Computed values

Q: What does DFT-r2SCAN give for RbBaZn[B(OH)4]F4 (No. 82)?
A: The net magnetic moment is 0.00 μB/atom.

Q: What does vdW-DF-cx give for YMg2N2 (No. 164)?
A: The net magnetic moment is 0.00 μB/atom.

Q: What does r2SCAN+U give for CaCu2O4 (I41/a)?
A: The net magnetic moment is 0.00 μB/atom.

Q: What does DFT-r2SCAN give for TaW2ReB2 (Fmm2)?
A: The net magnetic moment is 0.00 μB/atom.

Q: What does DFT-r2SCAN give for Co23B6 (Fm-3m)?
A: The net magnetic moment is 1.19 μB/atom.

Q: What does r2SCAN+rVV10 give for SrNiTeO6 (P312)?
A: The net magnetic moment is 0.00 μB/atom.

Q: What does DFT-r2SCAN give for BaCN2 (No. 167)?
A: The net magnetic moment is 0.00 μB/atom.

Task: estimate the DFT-PBEsol result for Th3SnO4 (P4/mmm).
Answer: net magnetic moment 0.00 μB/atom

Task: estimate the DFT-r2SCAN result for Ti5SnN (C2/m).
Answer: net magnetic moment 0.00 μB/atom

Q: What does DFT-r2SCAN give for Ta2Si (No. 180)?
A: The net magnetic moment is 0.00 μB/atom.

Q: What does DFT-r2SCAN give for Pu2C3-type Y2C3?
A: The net magnetic moment is 0.00 μB/atom.

Q: What does DFT-r2SCAN give for CsCl-type TiCo?
A: The net magnetic moment is 0.45 μB/atom.